Within r2SCAN+rVV10, NaSi13C12H9 [P1, triclinic] is found to have an energy gain upon hole self-trapping of 0.64 eV and a hole polaron level above the VBM of 1.50 eV.

Mg2Pt13Ag5 [R-3m, rhombohedral] was studied in DFT-r2SCAN, where its net magnetic moment μ equals 0.0 μB/atom.